{"formula": "HfTi6SiC4", "sg": "P-6m2", "case": "Ag substituting for Ti (site 2 of 3), 1 in 24", "xc": "r2SCAN meta-GGA", "density of states within about 0.4 eV of the Fermi level [states/eV per atom]": 0.429}
{"formula": "LaNiN", "sg": "P42/mmc", "case": "Pd substituting for Ni, 12.5% Pd", "xc": "r2SCAN meta-GGA", "density of states within about 0.4 eV of the Fermi level [states/eV per atom]": 0.454}
{"formula": "hexagonal B2Ir3Lu", "sg": "P6/mmm, hexagonal", "xc": "HSE12", "density of states within about 0.4 eV of the Fermi level [states/eV per atom]": 0.191}
{"formula": "trigonal GeNi3Pd3Si2", "sg": "P31m, trigonal", "case": "substitutional Co on the Si site (CoSi), 1 out of 6", "xc": "DFT (PBEsol)", "density of states within about 0.4 eV of the Fermi level [states/eV per atom]": 0.474, "spin polarisation near the Fermi level [%]": -27.65, "net spin moment of the cell [μB]": 3.14, "largest spin moment on one atom [μB]": 1.984}
{"formula": "orthorhombic In6Mg2Sr", "sg": "Immm, orthorhombic", "case": "neutral Sr-site vacancy (VSr), 36-site supercell", "xc": "r2SCAN-L", "density of states within about 0.4 eV of the Fermi level [states/eV per atom]": 0.384}
{"formula": "tetragonal ordered Mg0.8Zn0.2Cu", "sg": "P4/mmm, tetragonal", "case": "neutral antisite Mg on the Zn sublattice (MgZn), 40-site supercell", "xc": "DFT-LDA", "density of states within about 0.4 eV of the Fermi level [states/eV per atom]": 0.272}
{"formula": "cubic AuBiSr", "sg": "F-43m, cubic", "case": "neutral Au-site vacancy (VAu), 24-site supercell", "xc": "GAM", "density of states within about 0.4 eV of the Fermi level [states/eV per atom]": 0.259}
{"formula": "Ca3Ni2Zn2Sb4", "sg": "P-3m1", "case": "Hg substituting for Zn, 1 in 6", "xc": "optPBE-vdW", "density of states within about 0.4 eV of the Fermi level [states/eV per atom]": 0.551}
{"formula": "monoclinic Ca2Ga4Ge4LaY", "sg": "C2/m, monoclinic", "xc": "HSE06 hybrid DFT", "density of states within about 0.4 eV of the Fermi level [states/eV per atom]": 0.290}
{"formula": "ZrMo2ReS8", "sg": "Pmm2", "case": "In substituting for Mo (site 2 of 2), 1 in 4", "xc": "r2SCAN meta-GGA", "density of states within about 0.4 eV of the Fermi level [states/eV per atom]": 0.397}
{"formula": "orthorhombic PdTa2Ti5", "sg": "Fmm2, orthorhombic", "case": "neutral interstitial O atom (O_i), 32-site supercell", "xc": "DFT (PBEsol)", "density of states within about 0.4 eV of the Fermi level [states/eV per atom]": 1.264}
{"formula": "monoclinic Si4Ta3Ti3", "sg": "C2, monoclinic", "xc": "r2SCAN meta-GGA", "density of states within about 0.4 eV of the Fermi level [states/eV per atom]": 0.341}
{"formula": "tetragonal Mo7V", "sg": "P4/mmm, tetragonal", "xc": "DFT (PBEsol)", "density of states within about 0.4 eV of the Fermi level [states/eV per atom]": 0.566}
{"formula": "trigonal GePt2", "sg": "P31m, trigonal", "case": "substitutional Nb on the Pt site (NbPt) (11-fold site), 1 out of 18", "xc": "DFT (PBEsol)", "density of states within about 0.4 eV of the Fermi level [states/eV per atom]": 0.341}
{"formula": "O3-NaTiS2", "sg": "R-3m", "case": "neutral Na interstitial, 28-atom cell", "xc": "HSE06 hybrid DFT", "density of states within about 0.4 eV of the Fermi level [states/eV per atom]": 0.293}
{"formula": "BaIr2BAs", "sg": "I4mm", "case": "P substituting for As, 1 in 5", "xc": "r2SCAN meta-GGA", "density of states within about 0.4 eV of the Fermi level [states/eV per atom]": 0.299}
{"formula": "tetragonal P2Ru4Y", "sg": "P4_2/mnm, tetragonal", "xc": "vdW-DF2", "density of states within about 0.4 eV of the Fermi level [states/eV per atom]": 0.768}
{"formula": "triclinic AgAuCu2Pt3", "sg": "P1, triclinic", "xc": "r2SCAN meta-GGA", "density of states within about 0.4 eV of the Fermi level [states/eV per atom]": 0.565, "energy of mixing from Pt3Ag2Cu2 and Pt3Au2Cu2 in the C2/m structure [meV/atom]": -3.393}
{"formula": "hexagonal B2CeCo3", "sg": "P6/mmm, hexagonal", "xc": "r2SCAN meta-GGA", "density of states within about 0.4 eV of the Fermi level [states/eV per atom]": 0.672}
{"formula": "Ta5W2CN6", "sg": "P3m1", "case": "Ti substituting for W (site 2 of 2), 25% Ti", "xc": "vdW-DF3-opt2", "density of states within about 0.4 eV of the Fermi level [states/eV per atom]": 0.306}
{"formula": "cubic Al4CaMg", "sg": "F-43m, cubic", "case": "neutral antisite Al on the Mg sublattice (AlMg), 48-site supercell", "xc": "DFT-LDA", "remark": "doubtful", "density of states within about 0.4 eV of the Fermi level [states/eV per atom]": 0.560}
{"formula": "trigonal Pd2PtZn3Zr3", "sg": "P31m, trigonal", "case": "substitutional In on the Pd site (InPd), 1 out of 6", "xc": "DFT (PBEsol)", "density of states within about 0.4 eV of the Fermi level [states/eV per atom]": 0.666}
{"formula": "tetragonal CHf2N2Nb", "sg": "I4mm, tetragonal", "case": "substitutional Ta on the Hf site (TaHf) (next to 4 C and 2 N), 1 out of 10", "xc": "r2SCAN meta-GGA", "density of states within about 0.4 eV of the Fermi level [states/eV per atom]": 0.295}
{"formula": "cubic Ba2GaSn6", "sg": "Fm-3m, cubic", "case": "substitutional Si on the Ga site (SiGa), 1 out of 4", "xc": "SCAN+rVV10", "density of states within about 0.4 eV of the Fermi level [states/eV per atom]": 0.496}